crystal & case & functional & remark & result \\
\hline
Si(100)-(2×1), with one Cl on each dimer atom & etch step Cl(g) → Cl (on the site's own Si), with the surface's Ge-Si parted (the first reaction of Cl• near the Si-Si back bond of (*Ge)(*Si)SiCl2; once the site has reacted with 1 Cl2; Ge in place of one of the site's Si neighbours), 1.18 nm² cell & r2SCAN+rVV10 & this method missed its lab check on barriers; another bond may react more easily; includes the strain of a crowded layer; semilocal DFT tends to lower or remove radicals' barriers; without the halogen atom's spin-orbit coupling & transition-state energy (relative to the separated reactants) -0.34 eV \\
amorphous SiOₓ with x = 1.5 (modelled as Si44O66) & reaction Si-Si + HCl → Si-Cl + H-Si of one molecule with one Si-Si bond, mean over 3 typical bonds & PBE0-D3(BJ) on r2SCAN+rVV10 geometries & barely checked against measurements; the glass is a bond-switching model; probably about 0.2 eV too low, to judge by coupled cluster on molecules; many such bonds gave no path & transition-state energy (relative to the free gas and the empty glass) 1.81 eV; activation barrier (from the molecule's lowest state beside the bond) 1.67 eV \\